First-principles data

Formula, Symmetry, Case, Method, Remark, Result, lab value
Ni3Zn, I4/mmm, -, DFT-PBEsol, -, elastic stiffness constant C13 175.2 GPa; elastic stiffness constant C33 252.9 GPa; elastic stiffness constant C44 123.2 GPa; highest spin moment of any atom 0.432 μ_B; VRH Poisson's ratio 0.327; longitudinal wave velocity of the polycrystalline aggregate 5.745 km s⁻¹, -
trigonal Nb2LiNaTe4, "P-3m1, no. 164", -, DFT-PBEsol, -, elastic stiffness constant C13 32.78 GPa; elastic stiffness constant C33 79.67 GPa; elastic stiffness constant C44 30.92 GPa; VRH Poisson's ratio 0.242; longitudinal wave velocity of the polycrystalline aggregate 3.887 km s⁻¹; aggregate shear-wave velocity VS 2.267 km s⁻¹, -
1T-niobium(IV) selenide, -, -, GFN1-xTB (tight binding), -, elastic stiffness constant C13 62.27 GPa; elastic stiffness constant C33 182.4 GPa; elastic stiffness constant C44 39.90 GPa; VRH Poisson's ratio 0.323, -
tetragonal manganese monoboride, "I4_1/amd, no. 141", -, DFT-r2SCAN, -, elastic stiffness constant C13 122.3 GPa; elastic stiffness constant C33 532.7 GPa; elastic stiffness constant C44 205.8 GPa; highest spin moment of any atom 2.326 μ_B; VRH Poisson's ratio 0.184; longitudinal wave velocity of the polycrystalline aggregate 8.900 km s⁻¹, -
tetragonal ruthenium monosilicide, "P4/nmm, no. 129", -, DFT-PBEsol, -, elastic stiffness constant C13 149.1 GPa; elastic stiffness constant C33 357.1 GPa; elastic stiffness constant C44 90.79 GPa; VRH Poisson's ratio 0.343, -
hexagonal VNbNa2S4, "P-6m2, no. 187", -, DFT-PBEsol, -, elastic stiffness constant C13 38.36 GPa; elastic stiffness constant C33 149.8 GPa; elastic stiffness constant C44 44.52 GPa; VRH Poisson's ratio 0.234; longitudinal wave velocity of the polycrystalline aggregate 6.243 km s⁻¹; aggregate shear-wave velocity VS 3.681 km s⁻¹, -
trigonal Sn2AuCo, "P-3m1, no. 164", -, vdW-DF, -, elastic stiffness constant C13 56.13 GPa; elastic stiffness constant C33 152.0 GPa; elastic stiffness constant C44 38.79 GPa; VRH Poisson's ratio 0.329; longitudinal wave velocity of the polycrystalline aggregate 3.613 km s⁻¹; aggregate shear-wave velocity VS 1.825 km s⁻¹, -
VGe2, I4/mmm, -, DFT (LDA), -, elastic stiffness constant C13 78.43 GPa; elastic stiffness constant C33 292.9 GPa; elastic stiffness constant C44 157.0 GPa; VRH Poisson's ratio 0.187; longitudinal wave velocity of the polycrystalline aggregate 6.253 km s⁻¹; aggregate shear-wave velocity VS 3.879 km s⁻¹, -
trigonal RuCr2, "P-3m1, no. 164", -, DFT-r2SCAN, doubtful, elastic stiffness constant C13 76.29 GPa; elastic stiffness constant C33 344.8 GPa; elastic stiffness constant C44 59.53 GPa; highest spin moment of any atom 2.704 μ_B; VRH Poisson's ratio 0.326; longitudinal wave velocity of the polycrystalline aggregate 5.346 km s⁻¹, -
hexagonal Ni7Hf, "P-6m2, no. 187", -, DFT-PBEsol, -, elastic stiffness constant C13 143.6 GPa; elastic stiffness constant C33 358.2 GPa; elastic stiffness constant C44 63.74 GPa; highest spin moment of any atom 0.329 μ_B; VRH Poisson's ratio 0.345; longitudinal wave velocity of the polycrystalline aggregate 5.343 km s⁻¹, -
trigonal Pb2BaTe3, "P-3m1, no. 164", -, vdW-DF2, -, elastic stiffness constant C13 25.86 GPa; elastic stiffness constant C33 49.06 GPa; elastic stiffness constant C44 28.11 GPa; VRH Poisson's ratio 0.264; longitudinal wave velocity of the polycrystalline aggregate 3.050 km s⁻¹; aggregate shear-wave velocity VS 1.726 km s⁻¹, -
tetragonal UAsTe, "P4/nmm, no. 129", -, DFT-r2SCAN, -, elastic stiffness constant C13 48.07 GPa; elastic stiffness constant C33 89.00 GPa; elastic stiffness constant C44 43.00 GPa; highest spin moment of any atom 2.418 μ_B; VRH Poisson's ratio 0.259; longitudinal wave velocity of the polycrystalline aggregate 3.606 km s⁻¹, "UAsTe (I4/mmm): ordered moment 1.29 μB (for U, neutron diffraction)"
rhombohedral SnRb2Se2O8, "R-3m, no. 166", -, DFT-r2SCAN, -, elastic stiffness constant C13 25.91 GPa; elastic stiffness constant C33 79.32 GPa; elastic stiffness constant C44 20.69 GPa; VRH Poisson's ratio 0.291; longitudinal wave velocity of the polycrystalline aggregate 3.971 km s⁻¹; aggregate shear-wave velocity VS 2.155 km s⁻¹, -
tetragonal CdBeSiO4, "I-4, no. 82", -, DFT-PBEsol, -, elastic stiffness constant C13 88.15 GPa; elastic stiffness constant C33 119.0 GPa; elastic stiffness constant C44 63.53 GPa; VRH Poisson's ratio 0.300; longitudinal wave velocity of the polycrystalline aggregate 6.457 km s⁻¹; aggregate shear-wave velocity VS 3.450 km s⁻¹, -
PbSrSbBr, R3m, -, rev-vdW-DF2, -, elastic stiffness constant C13 15.65 GPa; elastic stiffness constant C33 23.90 GPa; elastic stiffness constant C44 13.75 GPa; median energy of optical excitations 3.243 eV; VRH Poisson's ratio 0.264, -
Fe5Pb, P4/mmm, -, DFT-PBEsol, -, elastic stiffness constant C13 101.8 GPa; elastic stiffness constant C33 139.5 GPa; elastic stiffness constant C44 61.23 GPa; highest spin moment of any atom 2.596 μ_B; VRH Poisson's ratio 0.337; longitudinal wave velocity of the polycrystalline aggregate 4.209 km s⁻¹, -
tetragonal PdCo2Fe9, "P4/mmm, no. 123", -, DFT-PBEsol, -, elastic stiffness constant C13 179.4 GPa; elastic stiffness constant C33 279.7 GPa; elastic stiffness constant C44 133.1 GPa; highest spin moment of any atom 2.711 μ_B; VRH Poisson's ratio 0.310; longitudinal wave velocity of the polycrystalline aggregate 6.062 km s⁻¹, -
hexagonal PbHOBr, "P6_3mc, no. 186", -, DFT-r2SCAN, -, elastic stiffness constant C13 28.53 GPa; elastic stiffness constant C33 66.72 GPa; elastic stiffness constant C44 12.08 GPa; VRH Poisson's ratio 0.363; longitudinal wave velocity of the polycrystalline aggregate 3.023 km s⁻¹; aggregate shear-wave velocity VS 1.403 km s⁻¹, -
ZnWN2, P63/mmc, -, DFT-HSE06, -, elastic stiffness constant C13 130.8 GPa; elastic stiffness constant C33 532.1 GPa; elastic stiffness constant C44 72.88 GPa; VRH Poisson's ratio 0.302; longitudinal wave velocity of the polycrystalline aggregate 6.372 km s⁻¹; aggregate shear-wave velocity VS 3.395 km s⁻¹, -
tetragonal HgAt2, "I-42d, no. 122", -, DFT-HSE06, -, elastic stiffness constant C13 5.07 GPa; elastic stiffness constant C33 10.67 GPa; elastic stiffness constant C44 5.59 GPa; VRH Poisson's ratio 0.227; longitudinal wave velocity of the polycrystalline aggregate 1.130 km s⁻¹; aggregate shear-wave velocity VS 0.672 km s⁻¹, -
tetragonal Ga2TlAg3S6, "I-4, no. 82", -, DFT-r2SCAN, -, elastic stiffness constant C13 55.03 GPa; elastic stiffness constant C33 72.90 GPa; elastic stiffness constant C44 21.98 GPa; VRH Poisson's ratio 0.373; longitudinal wave velocity of the polycrystalline aggregate 4.056 km s⁻¹; aggregate shear-wave velocity VS 1.827 km s⁻¹, -
tetragonal NiFe3Mn4, "I4/mmm, no. 139", -, rVV10, -, elastic stiffness constant C13 161.2 GPa; elastic stiffness constant C33 257.0 GPa; elastic stiffness constant C44 141.9 GPa; highest spin moment of any atom 2.431 μ_B; MAE (positive for easy axis) -0.004 meV per atom; Ku -0.056 MJ/m³, -
tetragonal PdPtGeSi, "P4mm, no. 99", -, DFT-r2SCAN, -, elastic stiffness constant C13 121.2 GPa; elastic stiffness constant C33 362.4 GPa; elastic stiffness constant C44 72.62 GPa; VRH Poisson's ratio 0.322; longitudinal wave velocity of the polycrystalline aggregate 4.714 km s⁻¹; aggregate shear-wave velocity VS 2.413 km s⁻¹, -
Mo2RhCo, P4/mmm, -, DFT-HSE06, -, elastic stiffness constant C13 176.6 GPa; elastic stiffness constant C33 530.6 GPa; elastic stiffness constant C44 189.9 GPa; VRH Poisson's ratio 0.266; longitudinal wave velocity of the polycrystalline aggregate 6.875 km s⁻¹; aggregate shear-wave velocity VS 3.884 km s⁻¹, -
tetragonal In3LiCo4, "P4/mmm, no. 123", -, DFT-PBEsol, -, elastic stiffness constant C13 104.8 GPa; elastic stiffness constant C33 220.7 GPa; elastic stiffness constant C44 72.85 GPa; highest spin moment of any atom 1.157 μ_B; VRH Poisson's ratio 0.355; longitudinal wave velocity of the polycrystalline aggregate 4.503 km s⁻¹, -
rhombohedral CuLi3Cl4, "R3m, no. 160", -, DFT-PBEsol, -, elastic stiffness constant C13 22.13 GPa; elastic stiffness constant C33 48.06 GPa; elastic stiffness constant C44 6.78 GPa; VRH Poisson's ratio 0.378; longitudinal wave velocity of the polycrystalline aggregate 4.290 km s⁻¹; aggregate shear-wave velocity VS 1.901 km s⁻¹, -
trigonal HgMgS2, "P3m1, no. 156", -, DFT-PBEsol, -, elastic stiffness constant C13 42.37 GPa; elastic stiffness constant C33 88.24 GPa; elastic stiffness constant C44 13.69 GPa; VRH Poisson's ratio 0.374; longitudinal wave velocity of the polycrystalline aggregate 3.992 km s⁻¹; aggregate shear-wave velocity VS 1.792 km s⁻¹, -
hexagonal Al2CaP2, "P6_3/mmc, no. 194", -, DFT-r2SCAN, -, elastic stiffness constant C13 35.13 GPa; elastic stiffness constant C33 142.7 GPa; elastic stiffness constant C44 46.63 GPa; VRH Poisson's ratio 0.212; longitudinal wave velocity of the polycrystalline aggregate 7.680 km s⁻¹; aggregate shear-wave velocity VS 4.640 km s⁻¹, -
BeCd6S7, R3, -, DFT-r2SCAN, -, elastic stiffness constant C13 44.88 GPa; elastic stiffness constant C33 107.0 GPa; elastic stiffness constant C44 18.33 GPa; VRH Poisson's ratio 0.353; longitudinal wave velocity of the polycrystalline aggregate 4.493 km s⁻¹; aggregate shear-wave velocity VS 2.140 km s⁻¹, -
tetragonal BeCa3N2O, "P4/mmm, no. 123", -, HISS, -, elastic stiffness constant C13 51.95 GPa; elastic stiffness constant C33 232.8 GPa; elastic stiffness constant C44 27.58 GPa; VRH Poisson's ratio 0.285; longitudinal wave velocity of the polycrystalline aggregate 7.681 km s⁻¹; aggregate shear-wave velocity VS 4.208 km s⁻¹, -
tetragonal AlZn2LiSe4, "I-4, no. 82", cell parameters taken from LiCd2AlSe4, DFT-HSE06, -, elastic stiffness constant C13 19.73 GPa; elastic stiffness constant C33 52.85 GPa; elastic stiffness constant C44 28.38 GPa; VRH Poisson's ratio 0.201; longitudinal wave velocity of the polycrystalline aggregate 3.981 km s⁻¹; aggregate shear-wave velocity VS 2.435 km s⁻¹, -
rhombohedral ScSrS2, "R-3m, no. 166", cell parameters taken from CaScS2, HSE12s, -, elastic stiffness constant C13 86.09 GPa; elastic stiffness constant C33 175.1 GPa; elastic stiffness constant C44 93.63 GPa; VRH Poisson's ratio 0.262; longitudinal wave velocity of the polycrystalline aggregate 6.861 km s⁻¹; aggregate shear-wave velocity VS 3.898 km s⁻¹, -